First-principles data

Formula & Space group & Case & Functional & E$_{surf}$ [J m⁻²] \\
\hline
ZrCuSi & Pnma & (2 1 0) face & r2SCAN & 1.81 \\
La2Rh3Cu & R-3m & (21-31) surface & r2SCAN & 1.33 \\